DFT results

monoclinic V5P9 in Cm was studied in r2SCAN, where its TDDFT reflectance at 58.4 nm equals 38.7 %, its TDDFT reflectance at 30.4 nm equals 0.15 %, its TDDFT absorption depth at 58.4 nm equals 12.2 nm and its TDDFT absorption depth at 30.4 nm equals 52.2 nm.

Tc2N in P63/mmc was studied in LDA, where its TDDFT reflectance at 58.4 nm equals 28.6 %, its TDDFT reflectance at 30.4 nm equals 0.75 %, its TDDFT absorption depth at 58.4 nm equals 4.6 nm and its TDDFT absorption depth at 30.4 nm equals 14.0 nm.

cubic IrRe3W4 in Im-3m was studied in r2SCAN, where its TDDFT reflectance at 58.4 nm equals 42.6 %, its TDDFT reflectance at 30.4 nm equals 0.58 %, its TDDFT absorption depth at 58.4 nm equals 4.3 nm and its TDDFT absorption depth at 30.4 nm equals 15.9 nm.

hexagonal OsTc2C in P-6m2 was studied in r2SCAN, where its TDDFT reflectance at 58.4 nm equals 38.3 %, its TDDFT reflectance at 30.4 nm equals 0.60 %, its TDDFT absorption depth at 58.4 nm equals 4.1 nm and its TDDFT absorption depth at 30.4 nm equals 19.5 nm.

monoclinic AlLiSiS4 in Pc was studied in r2SCAN, where its TDDFT reflectance at 58.4 nm equals 9.5 %, its TDDFT reflectance at 30.4 nm equals 0.21 %, its TDDFT absorption depth at 58.4 nm equals 21.9 nm and its TDDFT absorption depth at 30.4 nm equals 380.8 nm.

LiAl3Si6 in Pmma was studied in r2SCAN, where its TDDFT reflectance at 58.4 nm equals 4.1 %, its TDDFT reflectance at 30.4 nm equals 0.14 %, its TDDFT absorption depth at 58.4 nm equals 123.3 nm and its TDDFT absorption depth at 30.4 nm equals 314.7 nm.

cubic RuReSi2 in Fm-3m was studied in r2SCAN, where its TDDFT reflectance at 58.4 nm equals 47.4 %, its TDDFT reflectance at 30.4 nm equals 0.69 %, its TDDFT absorption depth at 58.4 nm equals 6.7 nm and its TDDFT absorption depth at 30.4 nm equals 31.4 nm.

Within r2SCAN, tetragonal Al5CsS8 in I-4m2 is found to have a TDDFT reflectance at 58.4 nm of 10.1 %, a TDDFT reflectance at 30.4 nm of 0.26 %, a TDDFT absorption depth at 58.4 nm of 18.1 nm and a TDDFT absorption depth at 30.4 nm of 262.4 nm.